DFT results

HSE06 run on InPt2Y2 (Immm, No. 71) finished: computed band gap = 0.00 eV
PBEsol run on Au2BaCaP2 (P-3m1, No. 164) finished: lowest optical phonon at the zone centre (negative if imaginary) = 59.17 cm⁻¹
HSE06 run on In2Pd (P4/nmm, No. 129) finished: computed band gap = 0.00 eV
r2SCAN+rVV10+SOC run on AlIn2PdPt2Ti3 (Amm2, No. 38) (remark: doubtful: the average over energy may be far from the value at the Fermi level itself, and can even change the other way) finished: density of states within about 0.2 eV of the Fermi level = 0.597 states/eV per atom
PET-MAD-S 1.6+D3(BJ) (machine-learned potential) run on wurtzite-derived Mg2N3P finished: mean lattice thermal conductivity at 300 K = 26.95 W/(m K), mean lattice thermal conductivity at 300 K with a single isotope of each element = 27.72 W/(m K)
PBE0+SOC run on CdSnGeZnO4 (Pm), +1.5% shear strain between [010] and [001] finished: computed smallest direct gap = 2.814 eV, energy relative to the unstrained cell = 0.180 meV/atom, shear stress = 0.263 GPa
AFQMC run on Cl5H2In (P1, No. 1) finished: cohesive energy = 2.667 eV/atom
r2SCAN run on Ag2BGaO4 (I-4, No. 82), (001) biaxial strain, ε = +0.75% finished: volume = 11.3 Å³/atom
MACE-MPA-0 (machine-learned potential) run on PbSe3TeZn3 (Pm, No. 6) finished: volume = 28.4 Å³/atom
PBEsol run on Ag3Te4V (P-43m, No. 215) finished: volume = 30.9 Å³/atom
PBEsol run on F6K2MgZn (Fm-3m, No. 225) finished: density = 3.611 g/cm³, mean distance to the nearest neighbour = 2.162 Å, lattice constant a = 8.034 Å, mean distance from Zn to its 6 nearest neighbours = 2.030 Å, mean distance from Mg to its 6 nearest neighbours = 1.986 Å
HSE06 run on MgMoO4 (P2_1/c, No. 14) finished: lowest optical phonon at the zone centre (negative if imaginary) = 15.27 cm⁻¹
r2SCAN run on CMg2NV4 (P-3m1, No. 164) finished: density = 4.450 g/cm³, mean distance to the nearest neighbour = 2.232 Å, lattice constant a = 2.932 Å, lattice constant c = 13.96 Å, mean distance from the V site to its 3 nearest neighbours = 1.999 Å
r2SCAN run on K3RbTl4S4 (P3m1) finished: mean electron mass = 0.31 m_e
HSE06 run on LaN2 (I4/mmm, No. 139) finished: density of states within about 0.2 eV of the Fermi level = 0.506 states/eV per atom, mean Fermi velocity = 5.676 10⁵ m/s
r2SCAN run on ordered Zr0.75Ti0.25O2 (P-43m, No. 215) (remark: without LO-TO splitting) finished: top optical phonon = 743 cm-1